[transition-state theory on HSE06-D3(BJ)//r²SCAN+rVV10] amorphous SiO₂ surface with an OH density of 4.1 nm⁻², reaction O-H* + RuO4 → O-RuO3(OH)* at a full inhibitor layer of benzotriazole (bound by benzotriazole + OH* → C6H4N3* + H2O; 2.1 per nm²), less one molecule per cell,, 1.45 nm² surface unit cell, gas-phase pressure of 10 Pa (remark: not checked against measurements; one patch of a glass that a learned potential made; the reference layer relaxed to a lower form; the slab has a lower form; with estimated vibrations): log10(k/s⁻¹) from the adsorbed state at 250 °C = -2.6